HSE gives C on Si's site next to Cl on C's site in 4H-SiC [P63mc] (4H polytype, charge +2, spin 1/2, on the hexagonal site of Si and the quasi-cubic site of C, about Cs symmetry, nucleus: C with 3 C at 1.56 to 1.57 Å, part of the defect and with the most spin) a ¹³C isotropic hyperfine parameter a_iso of 103 MHz, a dipolar part of the ¹³C hyperfine interaction, (A∥ − A_iso)/2 of 61.0 MHz, a spin density integrated over the atom's Voronoi cell of 0.572 electrons, a spin-up minus spin-down s occupation in the atom's PAW sphere of 0.026 electrons and a site-projected net spin of p character (PAW sphere) of 0.332 electrons. PBEsol on HSE06 geometries predicts that a pair made of nitrogen at a substitutional site and silicon at a substitutional site in cubic C [Fd3̄m, cubic] (charge 0, spin 1/2, about Cs symmetry, nucleus: C with 3 C at 1.48 to 1.49 Å, with the most spin) has a ¹³C isotropic hyperfine parameter a_iso of 134 MHz, a dipolar part of the ¹³C hyperfine interaction, (A∥ − A_iso)/2 of 60.5 MHz and a spin density integrated over the atom's Voronoi cell of 0.506 electrons.